First-principles data

Within vdW-DF-cx, Zr_Hf in tetragonal Hf₂CoAl₈ (P4/mmm, #123) (1/8 substitution) is found to have a density of states within about 0.4 eV of the Fermi energy of 0.380 states/eV per atom.
Within r²SCAN, trigonal InAlSbAs (112̄0) (P3m1, #156) (17.3-Å-thick slab) is found to have a conduction band minimum below the vacuum level of 4.16 eV.